Simulation summary

| crystal | case | theory | remark | k_t^2 [%] |
|---|---|---|---|---|
| wurtzite AlN co-doped with 25% Mg and 25% Hf on the cation sublattice, with the dopants forming complete columns along the c axis | no external stress, supercell composition Al24Mg12Hf12N48 | HSE06 | the same calculation in r2SCAN+rVV10 missed its lab check | 23.2 |
| In-doped wurtzite ZnO with In on 8.33% of cation sites and charge-compensating vacancies on 4.17% of cation sites | 0 GPa, Zn42In4O48 quasirandom supercell, single configuration | HSE06 | not checked against measurements | 20.7 |
| wurtzite GaN with 4.17% of the anions replaced by As | no external stress, supercell composition Ga48N46As2 | r2SCAN | not checked against measurements | 1.4 |